| formula | space group | theory | remark | mixing enthalpy with respect to Cm In3Ga5As8 and Cm Al3Ga5As8 [meV/atom] |
|---|---|---|---|---|
| ordered Al0.125In0.25Ga0.625As | Cm | DFT (PBEsol) | doubtful: it includes the strain energy of another functional's geometry | 4.734 |